Computed values

triclinic Na2HgSnSeS3 (No. 1) was studied in SevenNet-0 (machine-learned potential), where its formation enthalpy equals -0.66 eV/atom.

tetragonal AgCd2InO4 (No. 121) was studied in SevenNet-0+D3(BJ) (machine-learned potential), where its formation enthalpy equals -0.97 eV/atom.

In2MnCuF6 (Fm-3m) was studied in PBEsol, where its formation enthalpy equals -1.79 eV/atom.

Within PBEsol, orthorhombic Ti3Mo (No. 71) is found to have a formation enthalpy of -0.07 eV/atom.

monoclinic Ba2CaAl2As4 (No. 12) was studied in r²SCAN+D3(BJ)-ATM, where its formation enthalpy equals -1.17 eV/atom.

Within MS2, Y2PtO2 (I4/mmm) (remark: doubtful: it includes the strain energy of another functional's geometry) is found to have a formation enthalpy of -2.66 eV/atom.

trigonal In5GaP5As (No. 156) was studied in r²SCAN+SOC, where its formation enthalpy equals -0.38 eV/atom.

tetragonal LiMgLaPd2 (No. 119) was studied in r²SCAN+SOC, where its formation enthalpy equals -0.63 eV/atom.

tetragonal K2TeBr4I2 (No. 87) was studied in rSCAN (remark: doubtful: it includes the strain energy of another functional's geometry), where its formation enthalpy equals -1.16 eV/atom.

Within HSE06, tetragonal Cu3AgCl4 (No. 121) is found to have a formation enthalpy of -0.64 eV/atom.

Within PBEsol+D4, tetragonal ordered Cs0.5Rb0.5AgS (No. 99) is found to have a formation enthalpy of -0.64 eV/atom.

orthorhombic MgSnPAs (No. 24) was studied in LDA, where its formation enthalpy equals -0.29 eV/atom.

hexagonal Mg2LaCuP3 (No. 194) was studied in WC (remark: doubtful: it includes the strain energy of another functional's geometry), where its formation enthalpy equals -0.65 eV/atom.

triclinic ZnGeO3 (No. 2) was studied in BEEF-vdW, where its formation enthalpy equals -1.52 eV/atom.

tetragonal LiCd2InSe4 (No. 121) was studied in r²SCAN, where its formation enthalpy equals -0.91 eV/atom.

Within HSE06, tetragonal NbPd (No. 123) (remark: doubtful: it includes the strain energy of another functional's geometry) is found to have a formation enthalpy of -0.37 eV/atom.